Task: estimate the MACE-MPA-0 (machine-learned potential) result for Ru3Ag [P4/mmm].
Answer: G_VRH 88.08 GPa, polycrystalline Young's modulus (Hill) 226.9 GPa, elastic tensor component C11 369.5 GPa, elastic tensor component C12 80.78 GPa, elastic tensor component C13 125.4 GPa and elastic tensor component C33 225.9 GPa

Q: What does PET-OMAD-S (machine-learned potential) give for WSnS4 [Imma]?
A: The atomic volume is 22.2 Å^3/atom.

Q: What does PBE give for the In3P2As(100) surface [I-4m2] (4.3 Å film)?
A: The γ_surf is 0.43 J/m².

Q: What does r2SCAN+D3(BJ) give for the Cd4SeTe3(010) surface [Cm] (11.5 Å film) (remark: doubtful: it includes the strain energy of another functional's geometry)?
A: The γ_surf is 0.34 J/m².

Task: estimate the PET-OMAD-S (machine-learned potential) result for Ga2AlP3 [P3m1].
Answer: ΔEf -0.46 eV per atom

Task: estimate the PBE result for the Ga3Al3As2PSb3(10-10) surface [P31m] (6.3 Å film).
Answer: γ_surf 0.49 J/m²

Task: estimate the PBE result for the delta-Pd2Al3(0001) surface (15.7 Å film).
Answer: γ_surf 1.45 J/m²

Q: What does PBEsol give for Ta_Sc in NaMg4Sc [F-43m] (1 in 4)?
A: The N(E) within ~0.4 eV of EF is 0.834 states/eV per atom.

Q: What does PBEsol give for the Cd3F2Br4(100) surface [I4/mmm] (4.0 Å film)?
A: The electron affinity χ is 4.70 eV.

Q: What does PBEsol give for the MgCdZn2O4(010) surface [Cm] (5.0 Å film)?
A: The calculated direct gap Eg,dir is 1.520 eV.

Task: estimate the PBE result for zinc silicon nitride (ZnSiN2) [P3m1].
Answer: lowest ω_opt(Γ) (< 0 if imaginary) 164.2 cm^-1

Task: estimate the PET-OMat-S (machine-learned potential) result for Pb5S4Se [Immm].
Answer: lowest ω_opt(Γ) (< 0 if imaginary) 12.24 cm^-1